DFT results

DFT-PBEsol predicts that Al2 Ga1 In1 N8 Sc4 [P2/m] (remark: doubtful: the cell and its end members may not have kept one structure) has an excess enthalpy over a mechanical mixture of P2/m Sc4InAl3N8 and P2/m Sc4InGa3N8 of 0.133 meV atom⁻¹.